Computed values

Calculations on orthorhombic Cd2BaP2 in #62 with r²SCAN yield a crystal density of 5.56 g/cm³, a signed distance to the hull of all other phases (positive above) of 27 meV atom⁻¹ and a cohesive energy per atom of 2.92 eV per atom.

Calculations on Cs2IBr5 in R-3m with r²SCAN+rVV10 yield an enthalpy of formation of -1.1 eV per atom.

Calculations on Li3V4As4 in P4mm with r²SCAN yield a net magnetic moment μ of 0.0 μB per atom.

With GGA-PBE, we obtain for tetragonal Al2CoSi in #136 a crystal density of 3.94 g/cm³, a signed distance to the hull of all other phases (positive above) of 110 meV atom⁻¹, a cohesive energy per atom of 4.40 eV per atom and a density of states at the Fermi energy of 0.48 per eV per atom.